{"formula": "fcc Cu Σ17(410)[001] STGB with a solute Mg atom", "case": "substituted for Cu where the boundary is most open, one solute atom per 0.79 nm² of grain boundary", "xc": "r²SCAN", "remark": "this method missed its lab check", "dopant or impurity segregation energy, bulk Cu substitutional site as zero (negative if trapped) [eV]": -0.99}